ordered In₀.₅Al₀.₅Sb (R3m, no. 160), neutral Sb vacancy (next to 1 Al and 3 In), 32-atom cell, from the pure elements by HSE (remark: doubtful: it includes the strain energy of another functional's geometry) -> defect formation enthalpy ΔHf 2.76 eV
Hf₂Zr₂SnS₁₀ (C2/m, no. 12), two-dimensional (2D) nanosheet, 1 layer by LDA -> computed bandgap energy 0.84 eV
Sr2NbO4 (I4/mmm), (100) surface, 10.0 Å film by HSEsol -> computed bandgap energy 0.00 eV
LuSn₂, slab cut parallel to the (001) plane, about 8 Å thick, with Sc for the outermost Lu by HSE -> N(E) within ~0.2 eV of EF 0.420 states/eV per atom
La3IrNi2Sn3 (P-62m) by MACE-MPA-0 (machine-learned potential) -> lowest optical-branch frequency at the BZ center (negative for an imaginary mode) 71.07 cm^-1
Ga3Al2P4Sb (Imm2), (100) surface, 7.9 Å film by r²SCAN -> E_vac − E_CBM 4.10 eV
Cu2ZnSnS4 (P-42c), Al substituting for Sn, 1 in 4 by HSE (remark: doubtful: it includes the strain energy of another functional's geometry) -> substitution energy E_sub -1.17 eV
Zr2Pt2SiGe (Pmn21) by PET-OMat-S (machine-learned potential) -> speed of sound (shear waves, polycrystal) 2.750 km/s, elastic-constant Debye temperature TD 355.6 K
ordered Sn₀.₂₅Ge₀.₅Si₀.₂₅Se₂ (P2, no. 3) by GGA-PBEsol -> computed widest band gap in the vicinity of the Fermi level 1.391 eV, computed HOMO-LUMO gap 1.391 eV
In₄NP₃ (Amm2, no. 38), substitutional As impurity at the N site, 1 in 4 by HSE -> computed HOMO-LUMO gap 0.085 eV
LiH₃O₂ (C2/m, no. 12), substitutional P impurity at the O site (3-fold site), 1 in 16 by mBEEF -> cell spin magnetic moment 1 μ_B, largest local magnetic moment (spin contribution) 0.381 μ_B
Ba₃FeSb₂O₆(101̄0) surface (P3̄m1, no. 164), 5.0 Å film by GGA-PBEsol (remark: not the ground state) -> net magnetic moment μ 0.30 μB per atom
Zr₅NbB₅ (C2/m, no. 12) by HSE03 -> volume per atom 15.2 Å³/atom
ordered Hf₀.₅Ti₀.₅VSe₄, two-dimensional (2D) nanosheet by r²SCAN -> N(E) within ~0.4 eV of EF 0.373 states/eV per atom, spin polarization around the Fermi energy 65.63 %, largest local magnetic moment (spin contribution) 1.375 μ_B
Ti₂PtNiAl₂(112̄0) surface (P6̄m2, no. 187), 8.7 Å film by HSE -> N(E) within ~0.2 eV of EF 0.642 states/eV per atom
SrNiSi₂, slab cut parallel to the (112̄0) plane, about 10 Å thick (on the ordered crystal's own axes), with Ir for the outermost Ni by GGA-PBEsol -> average nearest-neighbor distance 2.520 Å, out-of-plane distance between the outermost atoms 8.508 Å, distance from a substituted site to the nearest host atom in the film 2.338 Å